Computed values

AM05 gives Cu<sub>2</sub>NbVO<sub>6</sub> (space group R3, No. 146) (remark: doubtful) a hole mass (harmonic mean over directions) of 2.966 m_e.

DFT-HSE06 predicts that the (110) surface plane of WIr (space group P4/mmm, No. 123) (d<sub>slab</sub> = 11.7 Å) has a calculated band gap of 0.00 eV.

DFT-r2SCAN predicts that chromium monogermanide (space group P6/mmm, No. 191) has a lattice constant a of 4.982 Å, a lattice constant c of 4.145 Å, a density of 6.967 g/cm³, a mean distance to the nearest neighbour of 2.502 Å and a shortest distance between two atoms of 2.491 Å.

DFT-PBEsol predicts that the (100) surface plane of TaWMo (space group Fmm2, No. 42) (d<sub>slab</sub> = 7.9 Å) has a surface energy of 3.79 J/m².

r2SCANh predicts that a neutral Cu-on-S antisite in Cu2ZrSSeTe (space group P-1) (24-atom cell) (remark: doubtful) has a calculated widest gap near the Fermi level of 0.380 eV and a calculated gap between filled and empty levels of 0.380 eV.

DFT-PBEsol gives Ti3In (space group Cmcm) a calculated band gap of 0.00 eV.

r2SCAN+SOC gives a neutral C vacancy (next to 1 Mo, 2 W and 3 Zr) in Zr2WMoC4 (space group P2/m) (32-atom cell) a density of states within about 0.4 eV of the Fermi level of 0.309 states/eV per atom.

DFT-HSE06 gives a Cd dopant on an Ag site in CrAg<sub>3</sub>Se<sub>4</sub> (space group P-43m, No. 215) (doped with 8.33% cadmium) a net spin moment of the cell of 5.528 μB and a largest spin moment on one atom of 2.707 μB.

DFT-HSE06 gives the (10-10) surface plane of La<sub>6</sub>In<sub>2</sub>Sb (space group P-62m, No. 189) (d<sub>slab</sub> = 7.5 Å) (remark: doubtful: it includes the strain energy of another functional's geometry) a surface energy of 0.93 J/m².

HISS predicts that the (010) surface plane of Ru<sub>3</sub>Co<sub>2</sub>Ni<sub>2</sub> (space group Cm, No. 8) (d<sub>slab</sub> = 6.4 Å) (remark: doubtful: the run may have ended in a false, metastable or unconverged electronic or spin state) has a density of states within about 0.2 eV of the Fermi level of 0.263 states/eV per atom, a spin polarisation near the Fermi level of -4.47 % and a largest spin moment on one atom of 2.458 μB.

HISS gives FeRhPdZn (space group F-43m, No. 216) a calculated band gap of 0.00 eV.

MACE-MPA-0 (machine-learned potential) predicts that Ag<sub>5</sub>Pd<sub>3</sub>Al (space group Imm2, No. 44) has a shear modulus (Hill average) of 31.75 GPa, a Young's modulus (Hill average) of 86.40 GPa, a highest zone-centre vibration of the computed cell of 191.6 cm⁻¹, an energy of mixing from Pd8Al and Ag8Al in the I4/mmm structure of -63.62 meV/atom, a Poisson's ratio (Hill average) of 0.360 and a longitudinal speed of sound in a polycrystal of 3.844 km/s.

CAM-B3LYP predicts that AuCuAlInTe<sub>4</sub> (space group C2, No. 5) has a calculated band gap of 3.49 eV.

DFT-PBEsol predicts that a Pb dopant on an In site (site 1 of 8) in In<sub>4</sub>P<sub>3</sub>Sb (space group P1, No. 1) (site fraction 1/16) (remark: doubtful: the moment doesn't fit the electron count, so bands are partly filled on this k-mesh) has a calculated gap between filled and empty levels of 0.000 eV.

DFT-PBEsol gives Mg<sub>4</sub>AgIn<sub>5</sub> (space group P4/mmm, No. 123) (remark: without LO-TO splitting) a highest zone-center phonon frequency of 202 cm⁻¹.

DFT-r2SCAN predicts that a Sn dopant on a Bi site (site 1 of 2) in AuBi<sub>2</sub>As (space group R3m, No. 160) (doped with 25% tin) has a density of states within about 0.4 eV of the Fermi level of 0.418 states/eV per atom.

MS-B86bl predicts that an In dopant on a Zn site in Au<sub>7</sub>Zn (space group Fm-3m, No. 225) (site fraction 1/4) (remark: doubtful: it includes the strain energy of another functional's geometry) has a substitution energy of -0.08 eV.

HISS gives the (0001) surface plane of TaNi<sub>3</sub> (space group R-3m, No. 166) (d<sub>slab</sub> = 12.8 Å) (remark: doubtful: it includes the strain energy of another functional's geometry) a surface energy of 2.50 J/m².

DFT-HSE06 predicts that the (0001) surface plane of Li<sub>2</sub>ZnSi (space group P6<sub>3</sub>/mmc, No. 194) (d<sub>slab</sub> = 16.3 Å) (remark: doubtful: it includes the strain energy of another functional's geometry) has a surface energy of 0.41 J/m².

DFT-PBEsol gives the (110) surface plane of RuCoCuAl (space group F-43m, No. 216) (d<sub>slab</sub> = 4.1 Å) a work function of 4.62 eV.

DFT (LDA) predicts that a neutral Si-on-Ni antisite in TaNiSi (space group Pnma) (24-atom cell) has a density of states within about 0.4 eV of the Fermi level of 0.439 states/eV per atom.

BEEF-vdW gives a S dopant on a Se site in InGa<sub>3</sub>Te<sub>3</sub>Se (space group P3m1, No. 156) (site fraction 1/4) (remark: doubtful: it includes the strain energy of another functional's geometry) a substitution energy of -0.10 eV.

DFT-r2SCAN predicts that the (010) surface plane of MgY<sub>3</sub>Ir<sub>3</sub>Zn<sub>2</sub> (space group Amm2, No. 38) (d<sub>slab</sub> = 18.3 Å) has a surface energy of 1.48 J/m².

r2SCAN+D3(BJ) predicts that V<sub>2</sub>Sn<sub>2</sub>S<sub>5</sub>Se<sub>3</sub> (space group Cm, No. 8) has a formation energy of -0.68 eV per atom.